Simulation summary

[r2SCAN+rVV10 shifted to the HSE06 gap] InAlSb2 (I-42d, #122): refractive index at 589 nm (across c) = 4.39, refractive index at 589 nm (along c) = 4.34
[r2SCAN+rVV10] C5H8AgBrN2 (C2/m, #12): electron density of states mass = 4.2 m_e, effective density of conduction states at 300 K = 2.2e+20 per cm³, distance to the next conduction band = 1.29 eV, hole mass = 1.3 m_e, hole density of states mass = 2.2 m_e, effective density of valence states at 300 K = 8.3e+19 per cm³
[r2SCAN+rVV10 shifted to the HSE06 gap] Rb2PbZnCl6 (R-3, #148): onset of direct absorption at 1 per μm = 4.51 eV, calculated onset above band gap = 0.71 eV, onset of direct absorption at 10 per μm = 4.52 eV, direct absorption at 589 nm = 0.00 per μm, efficiency of an ideal solar cell 0.5 μm thick by direct absorption = 0.0 %
[r²SCAN] Sr3Pd3Si (C2/m, #12): mean Bader basin volume (Sr) = 21.3 Å³, mean Bader basin volume (Pd) = 32.2 Å³, mean Bader basin volume (Si) = 20.0 Å³
[r²SCAN] Sr2Cu4ZnSi3 (P-4m2, #115): reflectance (450 nm) = 49 %, reflectance (550 nm) = 57 %, reflectance (633 nm) = 61 %, reflectance (650 nm) = 62 %
[r2SCAN+U+rVV10] Mn3In4Cl10 (I4/mmm, #139): mean electron mass = 0.61 m_e
[r²SCAN] TiRu6Ga5 (Cmmm): bulk modulus = 228 GPa
[r2SCAN shifted to the HSE06 gap] Sc2Ni2BiSb (Pm, #6): calculated onset above band gap = 0.92 eV, onset of direct absorption at 10 per μm = 1.31 eV, direct absorption at 589 nm = 45 per μm, efficiency of an ideal solar cell 0.5 μm thick by direct absorption = 3.0 %